When BiYO4 (C2/c) is calculated with DFT (r2SCAN), the hole effective mass (harmonic mean over directions) is 3.309 m_e.
We ran r²SCAN+SOC on GaRbP (C2/m) and found that its hole effective mass (harmonic mean over directions) is 0.432 m_e.
When Zr2Hf3S2Se8 (Cm) is calculated with rVV10, the hole effective mass (harmonic mean over directions) is 0.504 m_e.
We ran DFT-PBEsol on BaGaTaO5 (C2/c) and found that its hole effective mass (harmonic mean over directions) is 2.773 m_e.
We ran r²SCAN+D4 on Bi5SbTe8S (Cm) and found that its hole effective mass (harmonic mean over directions) is 0.396 m_e.
When V2NbTaPbO11 (R3m) is calculated with DFT-PBEsol, the hole effective mass (harmonic mean over directions) is 1.837 m_e and the median optical excitation energy is 5.643 eV.
When a sheet of AuI (C2/m) (2 layers) is calculated with MS0 (remark: doubtful), the hole effective mass (harmonic mean over directions) is 0.275 m_e.
When Ga4InAlSeS5 (Cm) is calculated with rMS-RPBEl, the hole effective mass (harmonic mean over directions) is 0.561 m_e.
We ran r²SCAN+D3(BJ) on a sheet of Te2Se (P63mc) (1-layer) and found that its hole effective mass (harmonic mean over directions) is 0.619 m_e.
When ZrTl2Br6 (R-3) is calculated with rev-vdW-DF2, the hole effective mass (harmonic mean over directions) is 1.331 m_e.
When ordered OsSi0.5Ge0.5 (P21) is calculated with hybrid DFT (HSE06) (remark: doubtful), the hole effective mass (harmonic mean over directions) is 0.732 m_e.
When Cd2HgS2Te (Imm2) is calculated with MGGAC (remark: doubtful), the hole effective mass (harmonic mean over directions) is 0.322 m_e.